Calculated properties

* Br3 La1 N1 Y1 (space group No. 12): r2SCAN+rVV10 ΔE_hull 42 meV atom⁻¹, atomization energy per atom 5.14 eV/atom, crystallographic density Dx 4.85 g/cm³
* PdCuAg4 (space group C2/m): r2SCAN stiffness coefficient c46 -17.1 GPa
* As2 Ba3 Pd2 (space group No. 71): r2SCAN+rVV10 elastic shear modulus 19.4 GPa, modulus of elasticity in tension 51.2 GPa, Poisson ratio (ν) 0.32, crystallographic density Dx 6.35 g/cm³, bulk modulus 46.5 GPa, universal elastic anisotropy index 0.51
* Ba2ZnAs2 (space group Cmc21): r2SCAN+rVV10 CBM effective mass 0.58 m0
* B2 Ga2 O7 Sr1 (space group No. 63): HSE06 calculated electronic band gap 6.02 eV
* YSn2Se4 (space group Cmcm): r2SCAN+rVV10 per-atom electron population of the occupied Y(4d) states 1.8, per-atom electron population of the occupied Sn(5s) states 1.7, EF-referenced center of mass of the occupied Sn 5s partial DOS -6.05 eV, per-atom electron population of the occupied Sn(5p) states 1.8, per-atom electron population of the occupied Se(4p) states 4.6, EF-referenced center of mass of the occupied Se 4p partial DOS -2.95 eV
* Ba1 Rh6 Sb3 Si1 (space group No. 187): r2SCAN NN Rh–Si separation 2.48 Å, NN Rh–Sb separation 2.66 Å, NN Ba–Sb separation 3.23 Å
* V2TeSe3 (space group Pm): r2SCAN+rVV10 DOS at the Fermi level 0.40 per eV per atom
* O6 Sb1 Sr2 Zn1 (space group No. 148): r2SCAN electric field gradient Vzz at Sr 2.38 ×10²¹ V/m², asymmetry parameter of the electric field gradient at Sr 0.01, absolute value of the nuclear quadrupole coupling constant of strontium 17.5 MHz, maximum strontium nuclear quadrupole resonance (NQR) frequency 2.92 MHz, electric field gradient Vzz at Zn 0.25 ×10²¹ V/m², asymmetry parameter of the electric field gradient at Zn 0.01
* I2 O2 Pb3 (space group No. 62): r2SCAN+rVV10 stiffness coefficient c44 14.3 GPa, stiffness coefficient c55 8.5 GPa, stiffness coefficient c66 5.8 GPa
* Fe5Rh6Zn (space group Immm): r2SCAN net magnetization 1.89 μB per atom
* Ca3 H1 Rh2 (space group No. 15): r2SCAN average volume per atom 19.9 Å³/atom
* FrRbS2 (space group Imm2): HSE06 calculated electronic band gap 2.54 eV
* La1 O4 Ta1 (space group No. 14): r2SCAN shifted to the HSE06 gap direct optical absorption onset E_onset at 1 μm⁻¹ 4.78 eV, calculated excess of the optical onset over the energy gap 0.49 eV, direct optical absorption onset E_onset at 10 μm⁻¹ 5.26 eV, direct optical absorption coefficient α at λ = 589 nm 0.00 per μm, ideal solar cell efficiency for a 0.5 μm thick absorber with direct absorption only 0.0 %
* Fe1 H1 O14 P4 Ra2 (space group No. 1): r2SCAN+U mh* at 17° from [101] 7.4 m0, mh* at 9° from [110] 23 m0
* Co2 O4 Sr1 (space group No. 59): r2SCAN+U per-atom electron population of the occupied Co(3d) states 7.2, normalized first moment of the occupied Co 3d projected density of states about the VBM -1.97 eV, per-atom electron population of the occupied O(2p) states 5.1, normalized first moment of the occupied O 2p projected density of states about the VBM -3.17 eV